Computed values

Compound  Space group  Case  Theory  Remark  Result
trigonal Ge$_{3}$N$_{4}$ (trigermanium tetranitride)  P31c  +4.5% biaxial strain in the (0001) plane  PET-MAD-S 1.6 (machine-learned potential)  -  E$_{strain}$ 54.04 meV atom⁻¹; mean biaxial stress (tension positive) 14.79 GPa
tetragonal TiSi$_{2}$C$_{3}$  I$\bar{4}$m2  +1% biaxial strain in the (001) plane  PET-OMat-S (machine-learned potential)  -  E$_{strain}$ 2.228 meV atom⁻¹; mean biaxial stress (tension positive) 3.080 GPa
PtAgCuAl  Pmmm  +0.8% uniaxial strain along [010]  EAM (force field)  doubtful: it relaxed to a cell whose proportions differ from the given one's by over 8%  E$_{strain}$ 0.277 meV atom⁻¹; uniaxial normal stress (compression negative) 0.763 GPa
monoclinic As$_{2}$Se$_{3}$ (diarsenic triselenide)  C2/m  +2% uniaxial strain along [001]  CHGNet 0.3.0+D3(BJ) (machine-learned potential)  doubtful: it relaxed to a cell whose proportions differ from the given one's by over 8%  E$_{strain}$ 0.250 meV atom⁻¹; uniaxial normal stress (compression negative) 0.148 GPa